First-principles data

formula  system  theory  remark  energy change on moving the solute from a substitutional site in bulk Ru to the segregation site [eV]
Zr at the Σ7 (21-30)[0001] symmetric tilt grain boundary in hcp Ru  substituting for Ru 1.1 Å from the boundary plane, one solute atom per 0.61 nm²  DFT (r2SCAN)  this method missed its lab check  -1.10